Calculated properties

Co2NiPtCu6 (Pm) by LDA (remark: doubtful: it includes the strain energy of another functional's geometry) -> formation energy 0.06 eV per atom
InAl2N3 (R3), Si substituting for Al (site 2 of 2), 1 in 8 by PBEsol -> computed widest gap near the Fermi level 1.609 eV, computed gap between filled and empty levels 0.000 eV
SrNi4Sn2 (I4/mcm), (101) surface, 13.7 Å film by HSE06 -> work function 3.58 eV
ThPtAl (P31m), point defect V_Pt^{×} (9-fold site), 54-atom cell, from the pure elements by HSE06 (remark: doubtful: it includes the strain energy of another functional's geometry) -> formation energy 3.69 eV
AuBi2Te (R-3m), (11-20) surface, 4.2 Å film by r2SCAN -> surface energy 0.28 J/m²
Co6Al5Ge(0 1 0) surface (Cmmm), 18.0 Å film by PBEsol -> surface energy 2.12 J/m²
BaZn2AlGe(1 0 0) surface (I4mm), 13.3 Å film by LDA -> work function 2.95 eV
HfTiZnGa (I-4m2) by r2SCAN -> formation energy -0.36 eV per atom
CaAg2Cu9 (C2/m), neutral Ag vacancy, 36-atom cell by PBEsol -> density of states within about 0.4 eV of the Fermi level 0.334 states/eV per atom
HfPdNiAl (P-3m1), neutral Al interstitial, 32-atom cell by r²SCAN+SOC -> density of states within about 0.4 eV of the Fermi level 0.464 states/eV per atom
Mg6RhAg2 (P-3m1) by r²SCAN+SOC -> formation energy -0.19 eV per atom
Ba2MnTe3 (Pnma), point defect S_Te (site 3 of 3), 1 in 24 by r2SCAN (remark: not the ground state) -> net spin moment of the cell 40 μB, largest spin moment on one atom 4.485 μB
MnGa12(0 0 1) surface (Im-3), 3.7 Å film by PBEsol -> density of states within about 0.2 eV of the Fermi level 0.523 states/eV per atom, spin polarisation near the Fermi level -18.03 %, largest spin moment on one atom 3.338 μB
Hf4Ti2Al3C3 (C2/c), N substituting for C (site 2 of 2), 1 in 6 by r²SCAN+SOC -> density of states within about 0.4 eV of the Fermi level 0.335 states/eV per atom
CoNi3Cu3(11-20) surface (R3m), 6.2 Å film by GAM (remark: doubtful: it includes the strain energy of another functional's geometry) -> surface energy 2.04 J/m²
ordered Sc0.8Ga0.2N(0 1 0) surface (Immm), 6.7 Å film by HSE06 -> computed smallest direct gap 1.754 eV
stannite Cu2ZnSiTe4 (I-42m), Fe substituting for Si, 1 in 4 by PBEsol -> substitution energy 0.82 eV
greenockite (CdS), point defect Ni_Cd, 1 in 18 by HSE06 -> net spin moment of the cell 2 μB, largest spin moment on one atom 1.603 μB
Hf3CSb (Cmcm) by MACE-MPA-0 (machine-learned potential) -> volume 18.0 Å³ per atom
Pt2Ga2Al(11-20) surface (P-3m1), 12.7 Å film by HSE06 -> density of states within about 0.2 eV of the Fermi level 0.257 states/eV per atom
ordered Cs0.4Li0.6Br (C2/m), point defect Te_Br (4-fold site), 1 in 15 by LDA (remark: doubtful: it includes the strain energy of another functional's geometry) -> substitution energy 3.44 eV
Ta2NbRu2Cu (P4mm), (110) surface, 4.3 Å film by r2SCAN -> surface energy 2.26 J/m²
MoSiC2 (P-4m2), point defect Si_Mo^{×}, 32-atom cell, from the pure elements by r2SCAN -> formation energy -1.79 eV
K2PdS2 (Immm) by r2SCAN -> lattice constant a 3.614 Å, lattice constant b 7.142 Å, lattice constant c 9.365 Å
BaAu2SnS4 (I222) by DD-r²SCANH -> computed widest gap near the Fermi level 2.111 eV, computed gap between filled and empty levels 2.111 eV
CrNi3S4 (P-43m) by HSE06 (remark: doubtful) -> computed band gap 0.00 eV
ordered WS1.5Se0.5 (P21/m), atomically thin sheet, 1 layer by r²SCAN+D3(BJ) (remark: doubtful) -> electron affinity 4.03 eV
MgLa2Cu2 (P4/mbm), (101) surface, 7.0 Å film by PBEsol -> work function 2.95 eV
Sc2In3Ga3N8 (P3m1), point defect V_In^{×} (site 1 of 3), 48-atom cell by PBEsol -> computed gap between filled and empty levels 0.116 eV
CaMg5P4(11-20) surface (P-3m1), 4.2 Å film by BEEF-vdW -> electron affinity 3.41 eV
Mg2Zn2SnSiO8 (C2/m) by PBEsol -> energy of mixing from MgZnSnO4 and MgZnSiO4 in the Imma structure 22.37 meV/atom
ordered Sn0.1875Ge0.8125 (Cm), point defect V_Ge^{×} (site 4 of 9), 32-atom cell by r2SCAN -> mean outward shift of the defect site's first shell of neighbours -0.287 Å, largest shift of a host atom 0.368 Å